ωB97M-V/SMD//B3LYP-D4 gives the first transition state in the aqueous cleavage of the As-O bond of As(OH)2-OAs(OH)2 (a cluster model of the native oxide of a III-V compound of As) by OH⁻ (3 further explicit waters, etchant at 1 mol/L, associative path; at this point: As-O forms) a Wiberg bond index of the As–O bond to the leaving group of 0.72, a central As atomic charge (IAO) of 1.32 e, an IAO charge on the leaving O of -0.92 e and a Wiberg bond index of the forming As–O bond of 0.17.

r²SCAN + transition-state theory gives oxygen vacancy in amorphous gallium–zinc oxide (Ga:Zn atomic ratio 1:1) (S5 (162-atom structural model)) (remark: a learned potential made the glass; not checked against measurements; a lower path may be missing) an Ea from an Arrhenius fit of the defect diffusivity over 100–400 °C, charge state +2 of 1.54 eV and a log D0 (base 10, D0 in cm²/s) from the Arrhenius relation D = D0 exp(-Ea/kT), q = +2, 100 to 400 °C of -1.6.

r2SCAN meta-GGA predicts that an O atom (bonded to 3 Zn; 3.64 Å from the defect) at interstitial H (charge -1; as H on metal; nearest metals Zn at 1.6 Å, Zn at 2.7 Å, Zn at 2.8 Å, Zn at 3.0 Å and Zn at 3.2 Å) in amorphous Ga-Zn oxide (Ga:Zn = 1:5) (remark: not checked against measurements; a learned potential made the glass; usually not the lowest form at this charge; includes a lasting rearrangement of the glass; without the cell's charged background, about 0.2 eV higher per unit of positive charge; with the core hole its sign may differ) has an O 1s binding energy shift in the initial-state approximation, relative to the O mean in the pristine film of -0.24 eV and a defect-induced initial-state shift in the O 1s binding energy of the same atom of -0.03 eV.

transition-state theory on r²SCAN+rVV10 gives the reaction Si-O + H2 → Si-H + H-O of one molecule with one Si-O bond in methyl-terminated OSG (SiCOH) with Me/Si ≈ 0.33 (Si30C10O55H30 cell) (representative scissile bond of 1.61 Å, attacked Si center 4-fold coordinated by O, departing O 2-fold by Si with a bond angle of 132°) (remark: not checked against measurements; the glass is a bond-switching model; may be several orders of magnitude too high; no tunnelling or back reaction) a base-10 logarithm of the unimolecular rate constant in s⁻¹ for reaction of the pre-reactive complex at 25 °C of -36.7 and a log10 per-bond rate (s⁻¹, equilibrated with 1 bar of gas, 25 °C) of -39.4.

ωB97X-D3(BJ) predicts that the gas-phase reaction MoOF4 + Si(OH)2(OSiH3)2 → MoO(OSi(OH)(OSiH3)2)F3 + HF (second reactant: a molecular model of a geminal silanol; surface modeled: silica) (remark: the new group bends back onto the metal, which a surface may not allow) has a Mo–O internuclear separation for the new bond in the first-listed product of 1.87 angstrom, a Mayer bond order of the new Mo-O bond in the first product of 0.96 and a Hirshfeld charge q(Mo) in the first product of 1.05 e.

rev-vdW-DF2 predicts that CH3CC(O)CCHCHC adsorbed on Ir(111) (remark: this method missed its lab check) has an energy of formation from CH4(g), H2O(g) and H2(g) of 7.09 eV.

optB88-vdW//rev-vdW-DF2 gives the reaction cyclo[CH(SiH2)CHCHCHCH]* → cyclo[CH(SiH)CHCHCHCH]* + H* on Si-terminated Mo3Si(110) (remark: the same calculation in rev-vdW-DF2 missed its lab check; the top lies below the separated reactants or products) an activation barrier relative to the adsorbed reactant of 0.42 eV.

scalar-relativistic r²SCAN predicts that a free pair of neutral lithium and carbon atoms (stationary C atom bombarded by Li at the stated lab energy, classical treatment, repulsive wall only, lowest state found) (remark: not checked against measurements) has a nuclear contribution to the stopping cross section at 158 eV of 54.6 eV Å², a nuclear contribution to the stopping cross section at 473 eV of 70.8 eV Å², a nuclear contribution to the stopping cross section at 1578 eV of 74.0 eV Å² and a nuclear contribution to the stopping cross section at 4733 eV of 56.9 eV Å².

r2SCAN meta-GGA predicts that a Ga atom (bonded to 5 O; 2.93 Å from the defect) at an O vacancy holding two H (charge 0; as two H on metals; the missing O was bonded to 2 In, 1 Ga and 1 Zn; nearest metals In at 1.8 Å, Ga at 2.1 Å, Zn at 2.4 Å, In at 2.4 Å and In at 3.4 Å) in amorphous In-Ga-Zn oxide (In:Ga:Zn = 2:3:1) (remark: such values missed their lab check; a learned potential made the glass) has a ⁷¹Ga quadrupolar coupling constant C_Q of 12.3 MHz and an EFG asymmetry parameter η of 0.62.

r²SCAN-D4//ωB97X-D3(BJ) gives the gas-phase ion-pair process e⁻ + CF3COOH → CF3CO⁺ + OH⁻ + e⁻ (parent molecule: trifluoroacetic acid) (remark: not checked against measurements) a thermochemical reaction threshold ΔE(0 K) of 11.68 eV.

HSE06 on r²SCAN+rVV10 geometries predicts that a free-standing (-101) film of 7 cation layers cut from monoclinic (P21/c) Hf0.5Zr0.5O2 (Hf and Zr in alternate planes, bare) (remark: this method missed its lab check; the k-mesh can miss a band edge) has a mean bulk-based ionization potential (IP) of the top and bottom surfaces of 7.37 eV.

PBEsol on rescaled r²SCAN geometries predicts that the Al-F pair (Al on Mo's site and F off-centre on a vacant Mo site) in Mo (#229) (supercell, N_sites = 108) (remark: not checked against measurements; may include binding to the vacancy beside F; may not be converged with the k-mesh; only an order of magnitude, with no vibrational entropy) has a log₁₀ Keq for the pairing reaction X + Y ⇌ XY at 100 °C (dilute limit, concentrations normalized per host atom) of 4.6 and a log₁₀ Keq for the pairing reaction X + Y ⇌ XY at 400 °C (dilute limit, concentrations normalized per host atom) of 2.9.

r²SCAN+rVV10 predicts that isolated K atom on a suspended pristine InSe monolayer (remark: not checked against measurements) has an activation energy for penetration of the sheet from the site where it lands of 2.66 eV.

DFT (PBEsol) gives the band of the antisymmetric C-H stretch of CH2 bonded to C and S (mixed with the antisymmetric C-H stretch of CH3 bonded to C; one mode per cell) at the reacting site after the step EtSH → SEt* + H* (EtSH dissociates at a bond to H) on clean (0001) surface of ruthenium (simulation cell of 1.0 nm²) (remark: the product may have lower forms) a mean bond distance of the stretching bonds of 1.103 angstrom.

r²SCAN+rVV10 predicts that a shorted capacitor of tetragonal (P4mm) BaTiO3 (001) between SrO-ended SrRuO3(001) electrodes (17 cation planes thick, ending in TiO2, at -2.2% biaxial strain, cubic perovskite SrRuO3 strained to fit the film, abrupt single-domain model, planes counted from the interface that the polarization points away from) (remark: not checked against measurements) has a N(EF) in cation plane 7 of 5.6e-08 per eV per cation, a N(EF) in cation plane 8 of 2e-09 per eV per cation, a N(EF) in cation plane 9 of 1.4e-07 per eV per cation, a N(EF) in cation plane 10 of 4.1e-09 per eV per cation, a N(EF) in cation plane 11 of 1.9e-06 per eV per cation and a N(EF) in cation plane 12 of 9.6e-08 per eV per cation.

r²SCAN with semicore states predicts that an O atom (bonded to 2 In and 1 Ga at 1.88 to 2.16 Å) in amorphous In-Ga-Zn-O (In:Ga:Zn = 1:1:2) (defect-free quenched configuration #3) (remark: such values missed their lab check; a learned potential made the glass) has an electric quadrupole coupling constant C_Q of the O-17 nucleus of 3.29 MHz.